Computed values

Q: What does PET-OMat-S (machine-learned potential) give for Y2AgGa (P4/mmm, No. 123)?
A: The lowest optical phonon at the zone centre (negative if imaginary) is 89.85 cm⁻¹.

Task: estimate the SevenNet-0 (machine-learned potential) result for HfZrW2Nb2 (Imm2, No. 44).
Answer: lowest optical phonon at the zone centre (negative if imaginary) 29.51 cm⁻¹

Q: What does DFT-PBEsol give for GeSi3C4 (P3m1, No. 156)?
A: The lowest optical phonon at the zone centre (negative if imaginary) is 148.1 cm⁻¹ and the mean electronic relative permittivity is 7.395.

Task: estimate the PET-MAD-S 1.6 (machine-learned potential) result for Cs5RbI6 (P2/m).
Answer: lowest optical phonon at the zone centre (negative if imaginary) 29.15 cm⁻¹